Calculated properties

With r2SCAN, we obtain for rhombohedral La$_5$Nd$_2$O$_{10}$ in R$\bar{3}$m a bulk modulus B of 126 GPa.
Calculations on orthorhombic Pt$_3$Cu$_2$Ga$_2$ in Ibam with r2SCAN yield a bulk modulus B of 163 GPa.
With r²SCAN+rVV10, we obtain for BaNd5Te8 in I-4 a bulk modulus B of 53 GPa.
Calculations on HgZnGa3As3Se2 in P1 with r²SCAN+rVV10 yield a bulk modulus B of 67 GPa.